Calculated properties

Task: estimate the r2SCAN result for iridium (No. 225) (in compression along [111], other stresses relaxed).
Answer: lowest elastic wave modulus when strained 8% in compression 143.3 GPa

Task: estimate the r2SCAN result for ruthenium monoaluminide (No. 221) (under a constant hydrostatic pressure of 8 GPa, in shear on (110) along [001], other stresses relaxed, stress and strain counted from the hydrostatic state) (remark: run without spin, though a magnetic state lies lower at the highest stress).
Answer: minimum acoustic wave modulus ρv_min² (14% shear strain) 65.1 GPa and minimum acoustic wave modulus ρv_min² (17.5% shear strain) 45.7 GPa

Q: What does PBEsol give for elemental iron (No. 229) (in shear on (001) along [100], other stresses relaxed)?
A: The minimum acoustic wave modulus ρv_min² (17.5% shear strain) is 8.3 GPa.

Q: What does r2SCAN give for ruthenium metal (No. 194) (in shear on (0001) along [1-100], other stresses relaxed)?
A: The minimum acoustic wave modulus ρv_min² (12.2% shear strain) is 27.0 GPa.